With HSE06, we obtain for a K-on-Sb substitution (KSb) in stibnite (antimony trisulfide) (on the 4c site with 6 S neighbours at a mean 2.84 Å, with the pure elements as reservoirs) (remark: not checked against measurements) a formation energy with Fermi level in mid gap of -1.52 eV, a most stable charge with Fermi level in mid gap of -2 e, a formation energy with Fermi level at valence band top (charge 0) of -0.81 eV and a formation energy with Fermi level at valence band top (charge -2) of 0.32 eV.
With r²SCAN on HSE06 geometries, we obtain for a complex of Cu at an interstitial site and a Sc-on-Hf substitution (Cuᵢ–Sc_{Hf}) in monoclinic hafnium oxide in P2₁/c (charge -1, spin 1/2, about C1 symmetry, nucleus: O with 1 Cu at 1.94 Å, 2 Hf at 2.09 to 2.13 Å and 1 Sc at 2.14 Å, 1.94 Å from the atom with the most spin) (remark: this charge is never the stable one; in a test radical the isotropic part was over 25% off the all-electron value) an isotropic ¹⁷O hyperfine coupling a of -29.2 MHz and an axial ¹⁷O hyperfine coupling b (A∥ = a + 2b) of -11.5 MHz.
Calculations on the band of the bend of OH bonded to Si (mixed with the Si-O stretch of OH bonded to Si; one mode per cell) at the reacting site before the step O-H* + O-Hf(NEtMe)3* → (O)2Hf(NEtMe)2* + HNEtMe (earlier: Hf(NEtMe)4 binds at O-H and loses NEtMe as HNEtMe) on amorphous SiO2 with 4.1 OH per nm² (1.5 nm² cell) with rev-vdW-DF2 (remark: such values missed their lab check in r2SCAN+rVV10; one small patch, and a learned potential made the glass) yield a harmonic wavenumber of 1035 cm-1.
Calculations on CH3 adsorbed on Si-terminated NiSi2(111) precovered with 5.2 CH3 per nm² (1.15 nm² cell) with r²SCAN+rVV10//rev-vdW-DF2 (remark: the same calculation in rev-vdW-DF2 missed its lab check on clean surfaces) yield an adsorption energy (negative if bound) of -2.40 eV and a change in adsorption energy from the clean surface (positive if weaker) of 0.31 eV.
With LAK on r²SCAN geometries, we obtain for an O atom (neighbours Zn at 1.88 Å (which has 4 O), Zn at 1.98 Å (2 O), Zn at 2.01 Å (4 O), Zn at 2.12 Å (4 O); 3.12 Å from the defect) at an O vacancy with one H 2.6 Å away (charge -1; as H on metal; the missing O was bonded to 4 Zn; the metals nearest to the vacant site are Zn at 1.5 Å, Zn at 1.6 Å, Zn at 1.8 Å, Zn at 2.1 Å and Zn at 3.5 Å) in amorphous gallium zinc oxide with an atomic Ga:Zn ratio of 1:2 (remark: such values missed their lab check; a learned potential made the glass; metals trap two of the electrons, and in HSE06 such forms are almost never as stable as charge +1; the sign means little, as η is near 1) a quadrupole coupling C_Q of ¹⁷O of 1.14 MHz and a field-gradient asymmetry η of 0.83.
Calculations on the reaction of HF with In(OH)F(H₂O)–OIn(OH)₂(H₂O) (model compound for In₂O₃) that cleaves the In–O linkage in aqueous solution (3 further explicit waters, etchant at 1 mol/L, a path on which the metal first binds the new group) with ωB97M-V/SMD//B3LYP-D4 (remark: this method missed its lab check; includes the metal's uptake of water; the metal may hold too few waters; forms with a further bridge, which can be much lower, were left out) yield an electronic energy of the reactant complex relative to the separated reactants of -156.9 kJ/mol.
Calculations on the cleavage of the Ga–As bond by aqueous OH⁻ in the Ga(OH)₂(H₂O)-AsH₂ cluster model of GaAs (1 further explicit water, etchant at 1 mol/L, hydrolysis) with r²SCAN-D4/SMD//B3LYP-D4 (remark: this method missed its lab check; includes the metal's uptake of water; the metal may hold too few waters; with so few waters the separated reactants lie too high, so the etchant seems too reactive) yield a Gibbs energy of the intermediate relative to the separated reactants (with the bond broken and no new group other than water on the metal, 25 °C) of -3.2 kJ/mol.
With r²SCAN+rVV10, we obtain for the etch step *Ga + *NH2 + HBr(g) → *Ga-Br + NH3(g) (HBr turning NH2 into NH3; once the site has reacted with 2 HBr) on unpassivated GaN(101̄0) surface (0.99 nm² cell) a highest occupied level of the slab (before the step, relative to vacuum) of -6.61 eV, a lowest unoccupied level of the slab (before the step, relative to vacuum) of -4.57 eV, a highest occupied level of the slab (after the step, with any gaseous product gone, relative to vacuum) of -6.52 eV and a lowest unoccupied level of the slab (after the step, with any gaseous product gone, relative to vacuum) of -4.63 eV.
Calculations on the reaction GaCl(g) + H* → GaHCl* (insertion in a surface bond) at a surface N atom on H-covered InN(000-1) (H on three top atoms in four, 1.30 nm² cell) with RPBE//r²SCAN+rVV10 (remark: not checked against measurements) yield an adsorption energy before reaction (negative if bound) of -0.83 eV and a reaction energy (from the separated reactants to the product) of 0.11 eV.
Calculations on an O atom (bonded to 3 In and 1 Zn; 3.10 Å from the defect) at an O vacancy (charge 0; the missing O was bonded to 2 In, 1 Ga and 1 Zn; nearest metals Ga at 1.6 Å, In at 1.9 Å, Zn at 2.3 Å, In at 2.7 Å and Ga at 3.0 Å) in amorphous indium gallium zinc oxide with an atomic ratio of In:Ga:Zn = 1:1:2 with r2SCAN (remark: such values missed their lab check; a learned potential made the glass; includes a lasting rearrangement of the glass) yield a quadrupole coupling C_Q of ¹⁷O of -3.02 MHz and a field-gradient asymmetry η of 0.56.
Calculations on an O atom (bonded to 3 In and 1 Zn; 3.40 Å from the defect) at interstitial H (charge -1; as H on metal; nearest metals In at 1.9 Å, In at 2.0 Å, Ga at 2.7 Å, In at 3.1 Å and Zn at 3.2 Å) in amorphous In-Ga-Zn oxide (In:Ga:Zn = 2:3:1) with HSE06 on r²SCAN geometries (remark: such values missed their lab check; a learned potential made the glass; usually not the lowest form at this charge; includes a lasting rearrangement of the glass; the sign means little, as η is near 1) yield a quadrupole coupling C_Q of ¹⁷O of -2.16 MHz.
With rev-vdW-DF2, we obtain for SiH₃Cl* dissociation to SiH₂Cl* and H* on CH₃CH(CH₃)O-precovered (4.4 nm⁻²), Si-terminated C54-TiSi₂(111) (1.36 nm² cell) (remark: this method missed its lab check on clean surfaces' barriers; the layer has a lower arrangement that the search missed; the surface itself rearranges; counts from the reactant's rearranged layer; the top may be too high, as its layer is in a higher form than the reactant's; the search may have missed a lower arrangement of the layer; any barrier to entering the layer is left out) an energy of the transition state relative to the gas-phase reactant of 0.26 eV.
With rev-vdW-DF2//r²SCAN+rVV10, we obtain for the reaction BCl* → B* + Cl* (decomposition of an adsorbed fragment; the group's Cl moves to a surface Ge atom that is two bonds from its site) bridging the two atoms of one dimer (Ge and Ge) on otherwise clean Si(001)-2×1 with a top layer of Ge (2.36 nm² cell) (remark: not checked against measurements; the reference surface isn't in its lowest form) a reaction energy (to the product, at the best site found) of 0.10 eV.
Calculations on a complex of an O vacancy defect and an Al-on-Y substitution (VO–AlY) in bixbyite yttrium oxide (charge +1, C1 symmetry, local vibrational mode: the only one, mainly a stretch of O-Al) with r2SCAN (remark: its lab check passed, but had no case like this; may lie within the host's longitudinal optical band) yield an isotope shift of the harmonic wavenumber (¹⁸O in place of ¹⁶O at an O 1.83 Å from the defect's Al) of -7.6 cm-1.
Calculations on the reactant complex of the gas-phase silylation MoO2(acac)2 + SiHCl3 → MoO2(SiCl3)(acac) + Hacac (singlet; Hacac: acetylacetone (enol), acac: acetylacetonate) with r²SCAN-D4//ωB97X-D3(BJ) (remark: not checked against measurements) yield an enthalpy at 298 K relative to the separated reactants of -23.3 kJ/mol.
Calculations on the reaction Ir(EtCp)(CO)2* → Ir(cyclo[C(CHCH3)CHCHCHCH])(CO)2* + H* on Ir(111) precovered with 1.9 (EtCp) per nm² (1.61 nm² cell) with RPBE//rev-vdW-DF2 yield an energy of the transition state relative to the gas-phase reactant of 0.63 eV and an energy of the transition state less that on the clean surface, both relative to the gas of 1.10 eV.
Calculations on a surface In atom (bonded to 5 O, and to O of the adsorbate; 0.9 Å below the adsorbate-free surface's top heavy atom) beside intact adsorbed EtOH on clean (111) facet of bixbyite-structured In₂O₃ (coverage 0.56 per nm²) with r²SCAN+rVV10 yield a shortest bond length In-O of 2.15 Å, a longest bond length In-O of 2.19 Å and a bond length In-O (to the adsorbate) of 2.36 Å.
With transition-state theory on HSE06-D3(BJ)//r²SCAN+rVV10, we obtain for the etch step (*C)3Si• + CH2F2(g) → (*C)3SiF + CH2F(g) (the dangling bond taking F from CH2F2) on 4H-SiC(0001):H (1 H per top Si) (0.98 nm² cell) (remark: this method missed its lab check on barriers; on the hexagonally stacked one of this polytype's two terraces; semilocal DFT tends to lower or remove radicals' barriers) a log10 of the rate of crossing the barrier in s⁻¹ (from the gas at 1 Torr, per free site, 25 °C) of -11.3, a log10 of the rate of crossing the barrier in s⁻¹ (from the gas at 1 Torr, per free site, 250 °C) of -5.1, a log10 of the rate of crossing the barrier in s⁻¹ (from the gas at 1 Torr, per free site, 600 °C) of -1.6 and a log10 of the rate constant of crossing the barrier in s⁻¹ (from the adsorbed state, 25 °C) of -3.2.
Calculations on the surface reaction CH₃C(O)O_ads → CH₂C(O)O_ads + H_ads on single-crystal Pt(111) with r²SCAN+rVV10//rev-vdW-DF2 (remark: not checked against measurements) yield a reaction energy (each species adsorbed separately) of 0.40 eV.
With r²SCAN+rVV10, we obtain for the reaction As4(g) → As4* (adsorption of a growth species) on bare GaAs(111)A-(2×2) (1.66 nm² cell) (remark: not checked against measurements) an adsorption energy (negative if bound) of -0.63 eV.
With PBEsol ΔSCF on r²SCAN geometries, we obtain for an O atom (bonded to 1 H at 0.99 Å and 3 Hf at 2.23 to 2.66 Å; bonded to the added H; 2.8 Å into the amorphous HfO2 from the electrode's outer plane) at H on O's site (1.9 Å into the amorphous HfO2 from the electrode's outer plane) in a stack of amorphous HfO2 between Pt(111) electrodes (remark: atoms' shifts narrowly missed their lab check; one small model of the interface; the stack has a lower, rebuilt form; includes a wider rearrangement of the stack; atoms move off their sites; the oxide's binding energies are probably too high) a core-level O 1s binding energy (from the Fermi level, calibrated to one measured line) of 530.65 eV.
With r2SCAN, we obtain for interstitial W in amorphous Ni₅₅W₄₅ (relaxed from the largest voids, mean over sites) (remark: not checked against measurements; a learned potential made the glass) a solution energy (against bulk W) of 1.15 eV and a solution energy at the easiest hop's saddle (against bulk W) of 3.17 eV.
Calculations on the etch step (*N)2(*NH)TiF + HF(g) → (*N)2TiF2···*NH2 (HF adding across the Ti-N back bond (to *NH); Ti in place of the reacting Si atom) on β-phase Si₃N₄ (0001) surface functionalized with NH₂ at 6.0 groups/nm² and NH at 6.0 groups/nm² (1.50 nm² cell) with transition-state theory on HSE06-D3(BJ)//r²SCAN+rVV10 (remark: r2SCAN+rVV10 missed its lab check on barriers) yield a log10 of the rate of crossing the barrier in s⁻¹ (from the gas at 1 Torr, per free site, 250 °C) of 1.9, a log10 of the rate of crossing the barrier in s⁻¹ (from the gas at 1 Torr, per free site, 600 °C) of 2.3, a log10 of the rate constant of crossing the barrier in s⁻¹ (from the adsorbed state, 25 °C) of 0.0, a log10 of the rate constant of crossing the barrier in s⁻¹ (from the adsorbed state, 250 °C) of 5.5 and a log10 of the rate constant of crossing the barrier in s⁻¹ (from the adsorbed state, 600 °C) of 8.4.
With rev-vdW-DF2 on r²SCAN+rVV10 geometries, we obtain for the reaction Si-O + NH3 → Si-NH2 + H-O of one molecule with one Si-O bond in amorphous Hf2Si2O5N2 (at one 1.61 Å bond picked for a low product, with the attacked Si bonded to 3 O and 1 N, and the leaving O to 1 Si and 1 Hf at an angle of 97° to the bond) (remark: not checked against measurements; a learned potential made the glass; other bonds change too; the search is unsure in glasses with a metal) an energy of the molecule beside the bond before it reacts (relative to the free gas and the empty glass) of -0.08 eV.
Calculations on rutile TiO₂ codoped with 1 Gd_Ti and 1 F_O per 16 f.u. (lowest arrangement found, stress-free, space group Cm, the ideal rutile cell's axes a ≤ b, single domain at 0 K and fixed strain) with r²SCAN+rVV10 with PBEsol's Born charges and ε∞ (remark: this method missed its lab check; the rutile cell can't hold a distortion that may lower it; the cell is polar, so this may be a frozen ferroelectric's response; undoped rutile TiO2 comes out much too soft) yield a mean static permittivity of 147, a static permittivity along a of 113, a static permittivity along b of 113 and a static permittivity along c of 216.
Calculations on the reaction Cu* + PEt3(g) → Cu(PEt3)* at a top Cu atom (originally bonded to 4 Cl) on (001) facet of CuCl₂ (1.67 nm² cell) with RPBE//r²SCAN+rVV10 (remark: not checked against measurements; a lower magnetic state may exist; a state may be metastable; its electronic state is in doubt) yield a reaction energy of the ligand's uptake of -0.06 eV.
Calculations on an O atom (bonded to 2 In and 2 Zn; 3.68 Å from the defect) at an O vacancy (charge +2; the missing O was bonded to 1 In and 3 Zn; nearest metals In at 1.9 Å, Zn at 2.2 Å, Zn at 2.6 Å, Zn at 3.0 Å and Zn at 3.3 Å) in amorphous In-Zn oxide (In:Zn = 1:1) with HSE06 on r²SCAN geometries (remark: such values missed their lab check; a learned potential made the glass; includes a lasting rearrangement of the glass) yield a quadrupole coupling C_Q of ¹⁷O of -1.61 MHz.
With r²SCAN with a full core hole, we obtain for an O atom (neighbours Ga at 1.86 Å (which has 4 O), Zn at 2.05 Å (4 O), In at 2.18 Å (6 O), In at 2.36 Å (6 O); 2.58 Å from the defect) at an O vacancy (charge 0; the missing O was bonded to 1 In, 2 Ga and 1 Zn; nearest metals In at 1.2 Å, Ga at 1.7 Å, Ga at 2.3 Å, Zn at 2.6 Å and In at 3.6 Å) in a-InGaZnO₄ cooled at a rate of 270 × 10¹² K/s (remark: such values missed their lab check; a learned potential made the glass) a shift of the onset of the O K-edge absorption (relative to the same atom without the defect) of -0.12 eV and a shift of the centroid of the O K-edge absorption (relative to the same atom without the defect) of -0.23 eV.
With PBEsol ΔSCF on r²SCAN+rVV10 geometries, we obtain for a Hf atom (bonded to 4 Cl, and to Si of the surface) of intact adsorbed HfCl4 on clean Si(111)(2×2), adatom–rest-atom model (coverage 0.65 per nm²) (remark: its lab check passed, but had no case like this; the real surface's full reconstruction is left out; partly dissociated, with a bond stretched by over 18%; its calibration, in a metal, may not carry over; at best metastable, as a reacted form is lower; less sure, as electrons probably drifted into a level that the hole pulls down; less sure for a transition metal in a compound) a core-level Hf 4f7/2 binding energy (from the vacuum level of the adsorbate-free surface, calibrated to one measured line) of 21.36 eV.
Calculations on a complex of a Si-on-Ge substitution and a F-on-O substitution (SiGe–FO) in hexagonal germanium dioxide (charge 0, spin 1/2, about C1 symmetry, nucleus: O with 2 Ge at 1.73 to 1.78 Å, 1.78 Å from the atom with the most spin) with r²SCAN on HSE06 geometries (remark: this charge is never the stable one; in a test radical the isotropic part was over 25% off the all-electron value) yield an isotropic ¹⁷O hyperfine coupling a of -92.9 MHz and an axial ¹⁷O hyperfine coupling b (A∥ = a + 2b) of -15.1 MHz.
With rev-vdW-DF2, we obtain for SiH(CH₃)₃ on Br-precovered Mo(110) (5.3 Br/nm²) (1.12 nm² cell) (remark: this method missed its lab check on clean surfaces; the layer rearranges into a higher form than its reference, and a lower one may exist; an adsorbed state may be short-lived; it may split as it lands; it binds differently on the clean surface) a change in adsorption energy from the clean surface (positive if weaker) of -0.02 eV.
Calculations on interstitial H near the interface of HfO2 on In-terminated InAs(001) (1.8 Å into the InAs from interface 1, the upper cation-terminated (001) face of InAs against HfO2, bonded to 1 O at charge +1, bonded to 1 In at charge -1, Fermi level at the VBM of InAs, against H2 molecules) with r2SCAN (remark: one site in one model; not checked against measurements) yield a formation energy (charge 0) of 1.63 eV and a formation energy (charge -1) of 1.57 eV.